Simulation summary

rutile TiO2 (space group P4_2/mnm, tetragonal), manganese on the titanium site (MnTi), charge +1, spin 2, about C1 symmetry, nucleus: Ti with 6 O at 1.81 to 2.19 Å, 3.82 Å from the atom with the most spin, mean of 2 alike / HSE06 (remark: hardly checked against measurements for such a metal; a lower, rearranged state exists) / principal value of A(⁴⁷Ti) with the smallest magnitude: 0.55 MHz / intermediate-magnitude principal value of the ⁴⁷Ti hyperfine tensor: 0.58 MHz / ⁴⁷Ti hyperfine matrix eigenvalue with the largest absolute value: 0.66 MHz / core correction A1c to the isotropic ⁴⁷Ti HFCC: -0.17 MHz
tetragonal SrTiO3 (space group I4/mcm, tetragonal), ruthenium on the titanium site (RuTi), charge 0, spin 1, about C1 symmetry, nucleus: Ti with 6 O at 1.87 to 2.04 Å, 3.92 Å from the atom with the most spin / HSE06 (remark: hardly checked against measurements for such a metal; some of the distortion may be the host's own) / principal value of A(⁴⁷Ti) with the smallest magnitude: 0.81 MHz / intermediate-magnitude principal value of the ⁴⁷Ti hyperfine tensor: 0.92 MHz / ⁴⁷Ti hyperfine matrix eigenvalue with the largest absolute value: 0.96 MHz / core correction A1c to the isotropic ⁴⁷Ti HFCC: 0.14 MHz